First-principles data

Pt(111) (clean surface), surface Pt atom (bonded to 9 Pt, and to O of the adsorbate; level with the adsorbate-free surface's top heavy atom) beside intact adsorbed hexafluoroacetylacetone (enol), coverage 0.94 per nm² / RPBE ΔSCF on r2SCAN+rVV10 geometries (remark: its lab check passed, but had no case like this) / BE(Pt 4f7/2) relative to the Fermi edge with single-line experimental calibration 71.24 eV / Pt 4f7/2 CLS relative to the substrate component 0.18 eV